compound & system & theory & remark & ¹⁷O C_Q [MHz] \\
\hline
amorphous InGaZnO$_{4}$ cooled from the melt at 3 K/ps & O atom (bonded to 2 In, 1 Ga and 1 Zn; 3.69 Å from the defect) at an O vacancy (charge +2; the missing O was bonded to 3 In; nearest metals In at 1.9 Å, In at 2.3 Å, In at 2.3 Å, Ga at 3.0 Å and Ga at 3.5 Å) & HSE06 on r²SCAN geometries & such values missed their lab check; a learned potential made the glass & 2.31 \\